Calculated properties

BeHg2ZnSeTe3 (Pm) was studied in PBEsol+D3(BJ) (remark: doubtful: it includes the strain energy of another functional's geometry), where its energy of mixing from Hg3ZnSeTe3 and Be3ZnSeTe3 in the Pmm2 structure equals 7.789 meV/atom.